Calculated properties

## K3CuO4 [#71]
r²SCAN results
E_form: -1.0 eV atom⁻¹